Calculated properties

## BaPb(SO4)2 in Pmc21
DFT (r2SCAN) results
electrons per atom (filled shells, S 3p): 1.2
band centre from the valence band top (filled shells, S 3p): -5.83 eV
electrons per atom (filled shells, O 2p): 4.9
band centre from the valence band top (filled shells, O 2p): -2.62 eV

## TiNbMoIr in F-43m
DFT (r2SCAN) results
electrons per atom (filled shells, Ti 3d): 2.8
band centre from the Fermi level (filled shells, Ti 3d): -2.49 eV
electrons per atom (filled shells, Nb 4d): 4.1
band centre from the Fermi level (filled shells, Nb 4d): -3.18 eV
electrons per atom (filled shells, Mo 4d): 5.5
band centre from the Fermi level (filled shells, Mo 4d): -2.28 eV

## Rb3TeBr in Pnma
r2SCAN+rVV10 results
electrons per atom (filled shells, Rb 4p): 6.0
band centre from the valence band top (filled shells, Rb 4p): -11.22 eV
electrons per atom (filled shells, Te 5s): 1.8
band centre from the valence band top (filled shells, Te 5s): -8.71 eV
electrons per atom (filled shells, Te 5p): 5.4
band centre from the valence band top (filled shells, Te 5p): -0.34 eV

## Fe4MnVSi2 in R-3m, rhombohedral
DFT (r2SCAN) results
electrons per atom (filled shells, V 3d): 3.9
band centre from the Fermi level (filled shells, V 3d): -3.27 eV
electrons per atom (filled shells, Mn 3d): 5.7
band centre from the Fermi level (filled shells, Mn 3d): -2.77 eV
electrons per atom (filled shells, Fe 3d): 7.1
band centre from the Fermi level (filled shells, Fe 3d): -2.30 eV

## Ba6Ge2I3Cl in C2/m, monoclinic
r2SCAN+rVV10 results
electrons per atom (filled shells, I 5p): 5.7
band centre from the Fermi level (filled shells, I 5p): -4.77 eV
electrons per atom (filled shells, Cl 3p): 5.8
band centre from the Fermi level (filled shells, Cl 3p): -6.18 eV

## C16H9F4IN4O in P-1, triclinic
r2SCAN+rVV10 results
electrons per atom (filled shells, N 2p): 3.4
band centre from the valence band top (filled shells, N 2p): -4.59 eV
electrons per atom (filled shells, I 5p): 4.8
band centre from the valence band top (filled shells, I 5p): -1.74 eV
electrons per atom (filled shells, F 2p): 5.2
band centre from the valence band top (filled shells, F 2p): -6.52 eV

## InAg4La5 in P4/mmm, tetragonal
DFT (r2SCAN) results
electrons per atom (filled shells, La 5d): 2.2
band centre from the Fermi level (filled shells, La 5d): -1.73 eV
electrons per atom (filled shells, La 4f): 0.1
band centre from the Fermi level (filled shells, La 4f): -1.38 eV
electrons per atom (filled shells, Ag 4d): 9.7
band centre from the Fermi level (filled shells, Ag 4d): -5.06 eV

## Pu2PaCs2Se6 in C2/m, monoclinic
r2SCAN+rVV10 results
electrons per atom (filled shells, Pu 5f): 5.3
band centre from the valence band top (filled shells, Pu 5f): -1.27 eV
electrons per atom (filled shells, Se 4p): 4.6
band centre from the valence band top (filled shells, Se 4p): -3.00 eV

## ZnCo6As4 in P-6m2, hexagonal
DFT (r2SCAN) results
electrons per atom (filled shells, Co 3d): 8.0
band centre from the Fermi level (filled shells, Co 3d): -1.97 eV
electrons per atom (filled shells, Zn 3d): 10
band centre from the Fermi level (filled shells, Zn 3d): -7.92 eV
electrons per atom (filled shells, As 4s): 1.6
band centre from the Fermi level (filled shells, As 4s): -12.54 eV

## Al3PdCa3Si2 in P-62m, hexagonal
DFT (r2SCAN) results
electrons per atom (filled shells, Pd 4d): 9.4
band centre from the Fermi level (filled shells, Pd 4d): -3.29 eV
electrons per atom (filled shells, Al 3p): 2.4
band centre from the Fermi level (filled shells, Al 3p): -2.82 eV
electrons per atom (filled shells, Si 3p): 3.6
band centre from the Fermi level (filled shells, Si 3p): -2.06 eV

## K2CsSbI6 in R3, rhombohedral
r2SCAN+rVV10 results
electrons per atom (filled shells, Cs 5p): 6.0
band centre from the valence band top (filled shells, Cs 5p): -7.44 eV
electrons per atom (filled shells, K 3p): 6.0
band centre from the valence band top (filled shells, K 3p): -12.76 eV
electrons per atom (filled shells, Sb 5s): 2.0
band centre from the valence band top (filled shells, Sb 5s): -7.76 eV

## NiPu2HfS5 in Cmc21
DFT (r2SCAN) results
electrons per atom (filled shells, Ni 3d): 8.8
band centre from the Fermi level (filled shells, Ni 3d): -1.91 eV
electrons per atom (filled shells, Pu 6d): 2.1
electrons per atom (filled shells, Pu 5f): 5.4
band centre from the Fermi level (filled shells, Pu 5f): -1.06 eV
electrons per atom (filled shells, Hf 5d): 2.8